Calculated properties

crystal; space group; functional; remark; maximum zone-center phonon frequency (no LO-TO splitting) [cm⁻¹]
SnY₂Te₄; C2/m; PBEsol; without LO-TO splitting; 178
GaInAu₂Se₄; I-4; PBEsol; without LO-TO splitting; 225